{"compound": "W on Ga's site with added H near the interface of amorphous Al2O3 on amorphous InGa3Zn2O8", "system": "0.6 Å into the amorphous InGa3Zn2O8 from interface 1", "method": "DFT-r2SCAN", "remark": "one site in one model; one charge is only metastable; the passivant doesn't stay bonded at the defect; includes a wider rearrangement of the stack; an unsure charge correction; the same calculation in HSE06 missed its lab check", "+4/+3 CTL referenced to the VBM of amorphous InGa₃Zn₂O₈ [eV]": 4.47}
{"compound": "a Ga vacancy near the interface of amorphous HfO2 on amorphous InGa3Zn2O8", "system": "3.0 Å into the amorphous InGa3Zn2O8 from interface 1", "method": "DFT-HSE06", "remark": "one site in one model; a metastable level; the glass itself may hold the carrier; includes a wider rearrangement of the stack; this method missed its lab check", "0/-1 CTL referenced to the VBM of amorphous InGa₃Zn₂O₈ [eV]": 2.39, "-1/-3 CTL referenced to the VBM of amorphous InGa₃Zn₂O₈ [eV]": 2.10}